Computed values

a-In–Ga–Zn–O with cation ratio In:Ga:Zn = 2:1:1, O atom (bonded to 2 Ga and 1 Zn; to 1 In, 1 Ga and 1 Zn without the defect; 1.57 Å from the defect) at an O vacancy (charge +2; the missing O was bonded to 1 In, 2 Ga and 1 Zn; nearest metals Ga at 2.1 Å, Ga at 2.2 Å, In at 2.7 Å, Ga at 3.0 Å and Zn at 3.1 Å)
functional: DFT-r2SCAN
remark: not checked against measurements; a learned potential made the glass; includes a lasting rearrangement of the glass; without the cell's charged background, about 0.2 eV higher per unit of positive charge; with the core hole its sign may differ
initial-state O 1s binding-energy shift (relative to its element's mean in the defect-free film): 0.15 eV
initial-state O 1s binding-energy shift (relative to the same atom without the defect): 0.01 eV

glassy InGaZnO4, O atom (bonded to 2 In and 1 Ga; 2.71 Å from the defect) at an O vacancy holding one H (charge +1; as H on metal; the missing O was bonded to 3 In and 1 Zn; nearest metals In at 2.1 Å, In at 2.3 Å, In at 2.4 Å, Zn at 2.4 Å and Zn at 3.0 Å)
functional: DFT-r2SCAN
remark: not checked against measurements; a learned potential made the glass; without the cell's charged background, about 0.2 eV higher per unit of positive charge; with the core hole its sign may differ
initial-state O 1s binding-energy shift (relative to its element's mean in the defect-free film): 0.17 eV
initial-state O 1s binding-energy shift (relative to the same atom without the defect): 0.34 eV

a-In–Ga–Zn–O with cation ratio In:Ga:Zn = 2:1:2, O atom (bonded to 3 In and 1 Zn; 3.95 Å from the defect) at interstitial H (charge -1; as a hydroxyl; nearest metals Zn at 2.3 Å, In at 2.5 Å, Zn at 2.5 Å, In at 2.6 Å and Ga at 2.7 Å)
functional: DFT-r2SCAN
remark: not checked against measurements; a learned potential made the glass; it may ionize in a larger cell; metals trap two of the electrons, and in HSE06 such forms are almost never as stable as charge +1; includes a lasting rearrangement of the glass; without the cell's charged background, about 0.2 eV higher per unit of positive charge; with the core hole its sign may differ
initial-state O 1s binding-energy shift (relative to its element's mean in the defect-free film): -0.22 eV
initial-state O 1s binding-energy shift (relative to the same atom without the defect): -0.17 eV

amorphous indium zinc oxide with an atomic In:Zn ratio of 1:3, O atom (neighbours Zn at 2.02 Å (which has 4 O), Zn at 2.04 Å (4 O), Zn at 2.05 Å (4 O), In at 2.20 Å (5 O); 2.07 Å from the defect) at an O vacancy (charge +2; the missing O was bonded to 1 In and 3 Zn; nearest metals Zn at 1.9 Å, In at 2.6 Å, Zn at 2.7 Å, Zn at 2.7 Å and Zn at 3.1 Å)
functional: DFT-r2SCAN
remark: not checked against measurements; a learned potential made the glass; without the cell's charged background, about 0.2 eV higher per unit of positive charge; with the core hole its sign may differ
initial-state O 1s binding-energy shift (relative to its element's mean in the defect-free film): 0.76 eV
initial-state O 1s binding-energy shift (relative to the same atom without the defect): 1.26 eV

amorphous Ga-Zn oxide (Ga:Zn = 5:1), O atom (bonded to 3 Ga; 2.16 Å from the defect) at interstitial H (charge -1; as a hydroxyl; nearest metals Ga at 2.3 Å, Zn at 2.4 Å, Ga at 2.5 Å, Ga at 2.6 Å and Ga at 2.7 Å)
functional: DFT-r2SCAN
remark: not checked against measurements; a learned potential made the glass; metals trap two of the electrons, and in HSE06 such forms are almost never as stable as charge +1; includes a lasting rearrangement of the glass; without the cell's charged background, about 0.2 eV higher per unit of positive charge; with the core hole its sign may differ
initial-state O 1s binding-energy shift (relative to its element's mean in the defect-free film): 0.64 eV
initial-state O 1s binding-energy shift (relative to the same atom without the defect): -0.18 eV

amorphous indium zinc oxide with an atomic In:Zn ratio of 1:1, O atom (bonded to 2 In and 2 Zn; 2.84 Å from the defect) at an O vacancy holding two H (charge +2; as one H on metal and a hydroxyl; the missing O was bonded to 2 In and 1 Zn; nearest metals Zn at 1.9 Å, In at 2.0 Å, In at 2.3 Å, In at 3.2 Å and In at 3.4 Å)
functional: DFT-r2SCAN
remark: not checked against measurements; a learned potential made the glass; without the cell's charged background, about 0.2 eV higher per unit of positive charge; with the core hole its sign may differ
initial-state O 1s binding-energy shift (relative to its element's mean in the defect-free film): 0.10 eV
initial-state O 1s binding-energy shift (relative to the same atom without the defect): 0.25 eV

a-In–Ga–Zn–O with cation ratio In:Ga:Zn = 3:1:2, O atom (bonded to 3 In and 1 Zn; 3.86 Å from the defect) at interstitial H (charge -1; as H on metal; nearest metals In at 1.7 Å, In at 3.1 Å, In at 3.3 Å, Ga at 3.6 Å and Zn at 3.7 Å)
functional: DFT-r2SCAN
remark: not checked against measurements; a learned potential made the glass; usually not the lowest form at this charge; without the cell's charged background, about 0.2 eV higher per unit of positive charge; with the core hole its sign may differ
initial-state O 1s binding-energy shift (relative to its element's mean in the defect-free film): -0.21 eV
initial-state O 1s binding-energy shift (relative to the same atom without the defect): -0.08 eV

amorphous indium gallium oxide with an atomic In:Ga ratio of 1:1, O atom (bonded to 2 In and 1 Ga; to 3 In and 1 Ga without the defect; 3.78 Å from the defect) at interstitial H (charge -1; as a hydroxyl; nearest metals Ga at 2.4 Å, In at 2.6 Å, In at 2.7 Å, Ga at 2.8 Å and Ga at 2.9 Å)
functional: DFT-r2SCAN
remark: not checked against measurements; a learned potential made the glass; the structure isn't a minimum in HSE06; metals trap two of the electrons, and in HSE06 such forms are almost never as stable as charge +1; includes a lasting rearrangement of the glass; without the cell's charged background, about 0.2 eV higher per unit of positive charge; with the core hole its sign may differ
initial-state O 1s binding-energy shift (relative to its element's mean in the defect-free film): -0.37 eV
initial-state O 1s binding-energy shift (relative to the same atom without the defect): -0.53 eV

amorphous In-Ga-Zn oxide (In:Ga:Zn = 5:1:3), O atom (neighbours Zn at 1.88 Å (which has 3 O), Zn at 2.05 Å (5 O), In at 2.07 Å (4 O); H at 2.26 Å; 2.26 Å from the defect) at an O vacancy holding one H (charge -1; as H on metal; the missing O was bonded to 1 Ga and 2 Zn; nearest metals In at 1.6 Å, In at 1.8 Å, Zn at 1.9 Å, Zn at 3.5 Å and In at 3.6 Å)
functional: DFT-r2SCAN
remark: not checked against measurements; a learned potential made the glass; it may ionize in a larger cell; metals trap two of the electrons, and in HSE06 such forms are almost never as stable as charge +1; without the cell's charged background, about 0.2 eV higher per unit of positive charge; with the core hole its sign may differ
initial-state O 1s binding-energy shift (relative to its element's mean in the defect-free film): -0.95 eV
initial-state O 1s binding-energy shift (relative to the same atom without the defect): -0.82 eV

amorphous In-Ga-Zn oxide (In:Ga:Zn = 1:1:4), O atom (bonded to 1 Ga and 2 Zn; 2.56 Å from the defect) at interstitial H (charge +1; as a hydroxyl; nearest metals Zn at 2.3 Å, Zn at 2.5 Å, Zn at 2.5 Å, In at 2.6 Å and Ga at 2.7 Å)
functional: DFT-r2SCAN
remark: not checked against measurements; a learned potential made the glass; without the cell's charged background, about 0.2 eV higher per unit of positive charge; with the core hole its sign may differ
initial-state O 1s binding-energy shift (relative to its element's mean in the defect-free film): 0.23 eV
initial-state O 1s binding-energy shift (relative to the same atom without the defect): -0.01 eV

amorphous gallium zinc oxide with an atomic Ga:Zn ratio of 1:1, O atom (bonded to 2 Ga and 2 Zn; 3.28 Å from the defect) at interstitial H (charge -1; as a hydroxyl; nearest metals Ga at 2.4 Å, Ga at 2.5 Å, Zn at 2.5 Å, Ga at 2.7 Å and Ga at 2.9 Å)
functional: DFT-r2SCAN
remark: not checked against measurements; a learned potential made the glass; metals trap two of the electrons, and in HSE06 such forms are almost never as stable as charge +1; includes a lasting rearrangement of the glass; without the cell's charged background, about 0.2 eV higher per unit of positive charge; with the core hole its sign may differ
initial-state O 1s binding-energy shift (relative to its element's mean in the defect-free film): -0.28 eV
initial-state O 1s binding-energy shift (relative to the same atom without the defect): 0.00 eV

a-In–Ga–Zn–O with cation ratio In:Ga:Zn = 2:1:3, O atom (bonded to 2 In and 1 Ga; 2.88 Å from the defect) at an O vacancy holding one H (charge -1; as H on metal; the missing O was bonded to 2 In, 1 Ga and 1 Zn; nearest metals In at 2.1 Å, Zn at 2.1 Å, Ga at 2.1 Å, In at 2.2 Å and Zn at 3.3 Å)
functional: DFT-r2SCAN
remark: not checked against measurements; a learned potential made the glass; metals trap two of the electrons, and in HSE06 such forms are almost never as stable as charge +1; includes a lasting rearrangement of the glass; without the cell's charged background, about 0.2 eV higher per unit of positive charge; with the core hole its sign may differ
initial-state O 1s binding-energy shift (relative to its element's mean in the defect-free film): -0.21 eV
initial-state O 1s binding-energy shift (relative to the same atom without the defect): 0.16 eV

a-In–Ga–Zn–O with cation ratio In:Ga:Zn = 4:2:3, O atom (bonded to 2 In and 1 Zn; 2.99 Å from the defect) at an O vacancy holding one H (charge -1; as H on metal; the missing O was bonded to 1 In, 1 Ga and 2 Zn; nearest metals In at 1.4 Å, In at 2.1 Å, In at 2.1 Å, Zn at 3.0 Å and Ga at 3.4 Å)
functional: DFT-r2SCAN
remark: not checked against measurements; a learned potential made the glass; metals trap two of the electrons, and in HSE06 such forms are almost never as stable as charge +1; without the cell's charged background, about 0.2 eV higher per unit of positive charge; with the core hole its sign may differ
initial-state O 1s binding-energy shift (relative to its element's mean in the defect-free film): -0.33 eV
initial-state O 1s binding-energy shift (relative to the same atom without the defect): -0.04 eV

a-In–Ga–Zn–O with cation ratio In:Ga:Zn = 3:2:1, O atom (bonded to 1 In, 1 Ga and 1 Zn; 3.29 Å from the defect) at an O vacancy holding one H (charge -1; as H on metal; the missing O was bonded to 3 In and 1 Ga; nearest metals Ga at 1.6 Å, In at 1.7 Å, In at 2.3 Å, In at 2.5 Å and Ga at 3.7 Å)
functional: DFT-r2SCAN
remark: not checked against measurements; a learned potential made the glass; it may ionize in a larger cell; metals trap two of the electrons, and in HSE06 such forms are almost never as stable as charge +1; without the cell's charged background, about 0.2 eV higher per unit of positive charge; with the core hole its sign may differ
initial-state O 1s binding-energy shift (relative to its element's mean in the defect-free film): -0.25 eV
initial-state O 1s binding-energy shift (relative to the same atom without the defect): -0.30 eV

a-In–Ga–Zn–O with cation ratio In:Ga:Zn = 10:1:1, O atom (bonded to 3 In; 3.22 Å from the defect) at an O vacancy holding one H (charge +1; as H on metal; the missing O was bonded to 3 In and 1 Zn; nearest metals In at 2.1 Å, In at 2.2 Å, Zn at 2.4 Å, In at 2.8 Å and In at 3.4 Å)
functional: DFT-r2SCAN
remark: not checked against measurements; a learned potential made the glass; without the cell's charged background, about 0.2 eV higher per unit of positive charge; with the core hole its sign may differ
initial-state O 1s binding-energy shift (relative to its element's mean in the defect-free film): -0.34 eV
initial-state O 1s binding-energy shift (relative to the same atom without the defect): -0.26 eV

a-In–Ga–Zn–O with cation ratio In:Ga:Zn = 1:4:1, O atom (bonded to 1 In and 2 Ga; 3.85 Å from the defect) at an O vacancy holding one H (charge -1; as H on metal; the missing O was bonded to 1 In and 2 Ga; nearest metals Ga at 1.5 Å, In at 1.6 Å, Ga at 2.3 Å, Ga at 3.3 Å and Zn at 3.6 Å)
functional: DFT-r2SCAN
remark: not checked against measurements; a learned potential made the glass; metals trap two of the electrons, and in HSE06 such forms are almost never as stable as charge +1; without the cell's charged background, about 0.2 eV higher per unit of positive charge; with the core hole its sign may differ
initial-state O 1s binding-energy shift (relative to its element's mean in the defect-free film): 0.24 eV
initial-state O 1s binding-energy shift (relative to the same atom without the defect): 0.08 eV

amorphous indium zinc oxide with an atomic In:Zn ratio of 2:1, O atom (bonded to 4 In; 2.46 Å from the defect) at an O vacancy holding one H (charge -1; as H on metal; the missing O was bonded to 3 In and 1 Zn; nearest metals Zn at 1.8 Å, In at 1.8 Å, In at 2.2 Å, Zn at 2.9 Å and In at 3.2 Å)
functional: DFT-r2SCAN
remark: not checked against measurements; a learned potential made the glass; it may ionize in a larger cell; metals trap two of the electrons, and in HSE06 such forms are almost never as stable as charge +1; without the cell's charged background, about 0.2 eV higher per unit of positive charge; with the core hole its sign may differ
initial-state O 1s binding-energy shift (relative to its element's mean in the defect-free film): 0.04 eV
initial-state O 1s binding-energy shift (relative to the same atom without the defect): -0.11 eV

glassy In2O3, O atom (bonded to 4 In; 3.18 Å from the defect) at an O vacancy holding two H (charge 0; as two H on metals; the missing O was bonded to 4 In; nearest metals In at 2.1 Å, In at 2.4 Å, In at 2.7 Å, In at 2.8 Å and In at 3.5 Å)
functional: DFT-r2SCAN
remark: not checked against measurements; a learned potential made the glass; includes a lasting rearrangement of the glass; with the core hole its sign may differ
initial-state O 1s binding-energy shift (relative to its element's mean in the defect-free film): 0.24 eV
initial-state O 1s binding-energy shift (relative to the same atom without the defect): 0.14 eV

amorphous In-Ga-Zn oxide (In:Ga:Zn = 2:2:1), O atom (bonded to 3 In; 3.36 Å from the defect) at interstitial H (charge +1; as a hydroxyl; nearest metals In at 2.3 Å, In at 2.6 Å, In at 2.7 Å, In at 2.7 Å and Ga at 3.0 Å)
functional: DFT-r2SCAN
remark: not checked against measurements; a learned potential made the glass; includes a lasting rearrangement of the glass; without the cell's charged background, about 0.2 eV higher per unit of positive charge; with the core hole its sign may differ
initial-state O 1s binding-energy shift (relative to its element's mean in the defect-free film): -0.15 eV
initial-state O 1s binding-energy shift (relative to the same atom without the defect): 0.29 eV

amorphous gallium zinc oxide with an atomic Ga:Zn ratio of 2:1, O atom (bonded to 2 Ga and 1 Zn; 2.78 Å from the defect) at interstitial H (charge -1; as H on metal; nearest metals Zn at 1.7 Å, Zn at 1.8 Å, Zn at 1.9 Å, Ga at 3.1 Å and Ga at 3.5 Å)
functional: DFT-r2SCAN
remark: not checked against measurements; a learned potential made the glass; usually not the lowest form at this charge; includes a lasting rearrangement of the glass; without the cell's charged background, about 0.2 eV higher per unit of positive charge; with the core hole its sign may differ
initial-state O 1s binding-energy shift (relative to its element's mean in the defect-free film): -0.55 eV
initial-state O 1s binding-energy shift (relative to the same atom without the defect): 0.03 eV

a-In–Ga–Zn–O with cation ratio In:Ga:Zn = 3:1:1, O atom (neighbours Ga at 1.90 Å (which has 4 O), In at 2.22 Å (6 O), In at 2.32 Å (6 O)), quenched sample no. 4, free of defects
functional: DFT-r2SCAN
remark: not checked against measurements; a learned potential made the glass
initial-state O 1s binding-energy shift (relative to its element's mean in the defect-free film): -0.29 eV

amorphous indium zinc oxide with an atomic In:Zn ratio of 5:1, O atom (bonded to 2 In and 1 Zn; to 3 In and 1 Zn without the defect; 2.62 Å from the defect) at an O vacancy (charge 0; the missing O was bonded to 4 In; nearest metals In at 2.1 Å, In at 2.2 Å, In at 2.6 Å, In at 2.7 Å and Zn at 3.3 Å)
functional: DFT-r2SCAN
remark: not checked against measurements; a learned potential made the glass; the structure isn't a minimum in HSE06; with the core hole its sign may differ
initial-state O 1s binding-energy shift (relative to its element's mean in the defect-free film): 0.56 eV
initial-state O 1s binding-energy shift (relative to the same atom without the defect): 0.02 eV

a-In–Ga–Zn–O with cation ratio In:Ga:Zn = 1:3:2, O atom (bonded to 1 In and 3 Ga; to 3 Ga without the defect; 2.45 Å from the defect) at an O vacancy holding one H (charge -1; as H on metal; the missing O was bonded to 2 In and 1 Ga; nearest metals Ga at 1.8 Å, In at 1.8 Å, In at 2.0 Å, Ga at 3.2 Å and Ga at 3.2 Å)
functional: DFT-r2SCAN
remark: not checked against measurements; a learned potential made the glass; it may ionize in a larger cell; metals trap two of the electrons, and in HSE06 such forms are almost never as stable as charge +1; without the cell's charged background, about 0.2 eV higher per unit of positive charge; with the core hole its sign may differ
initial-state O 1s binding-energy shift (relative to its element's mean in the defect-free film): 0.58 eV
initial-state O 1s binding-energy shift (relative to the same atom without the defect): 0.48 eV

a-In–Ga–Zn–O with cation ratio In:Ga:Zn = 4:1:1, O atom (bonded to 3 In; 2.25 Å from the defect) at interstitial H (charge -1; as H on metal; nearest metals Zn at 1.6 Å, In at 1.8 Å, In at 3.0 Å, Ga at 3.2 Å and In at 3.2 Å)
functional: DFT-r2SCAN
remark: not checked against measurements; a learned potential made the glass; usually not the lowest form at this charge; without the cell's charged background, about 0.2 eV higher per unit of positive charge; with the core hole its sign may differ
initial-state O 1s binding-energy shift (relative to its element's mean in the defect-free film): -0.95 eV
initial-state O 1s binding-energy shift (relative to the same atom without the defect): -0.16 eV

a-In–Ga–Zn–O with cation ratio In:Ga:Zn = 2:3:1, O atom (bonded to 3 Ga; 3.87 Å from the defect) at interstitial H (charge +1; as a hydroxyl; nearest metals Ga at 2.4 Å, Ga at 2.7 Å, In at 2.7 Å, Zn at 2.8 Å and Ga at 2.9 Å)
functional: DFT-r2SCAN
remark: not checked against measurements; a learned potential made the glass; without the cell's charged background, about 0.2 eV higher per unit of positive charge; with the core hole its sign may differ
initial-state O 1s binding-energy shift (relative to its element's mean in the defect-free film): -0.40 eV
initial-state O 1s binding-energy shift (relative to the same atom without the defect): 0.16 eV

a-In–Ga–Zn–O with cation ratio In:Ga:Zn = 5:1:6, O atom (neighbours Ga at 1.88 Å (which has 4 O), In at 2.11 Å (5 O), In at 2.25 Å (6 O); 3.24 Å from the defect) at an O vacancy holding one H (charge -1; as H on metal; the missing O was bonded to 2 In and 2 Zn; nearest metals Zn at 2.0 Å, Zn at 2.1 Å, In at 2.1 Å, In at 2.3 Å and In at 3.7 Å)
functional: DFT-r2SCAN
remark: not checked against measurements; a learned potential made the glass; metals trap two of the electrons, and in HSE06 such forms are almost never as stable as charge +1; includes a lasting rearrangement of the glass; without the cell's charged background, about 0.2 eV higher per unit of positive charge; with the core hole its sign may differ
initial-state O 1s binding-energy shift (relative to its element's mean in the defect-free film): 0.01 eV
initial-state O 1s binding-energy shift (relative to the same atom without the defect): -0.42 eV

amorphous gallium zinc oxide with an atomic Ga:Zn ratio of 1:5, O atom (bonded to 1 Ga and 3 Zn; 3.81 Å from the defect) at interstitial H (charge -1; as a hydroxyl; nearest metals Zn at 2.3 Å, Zn at 2.4 Å, Ga at 2.5 Å, Zn at 2.5 Å and Zn at 2.6 Å)
functional: DFT-r2SCAN
remark: not checked against measurements; a learned potential made the glass; it may ionize in a larger cell; metals trap two of the electrons, and in HSE06 such forms are almost never as stable as charge +1; includes a lasting rearrangement of the glass; without the cell's charged background, about 0.2 eV higher per unit of positive charge; with the core hole its sign may differ
initial-state O 1s binding-energy shift (relative to its element's mean in the defect-free film): 0.75 eV
initial-state O 1s binding-energy shift (relative to the same atom without the defect): 0.21 eV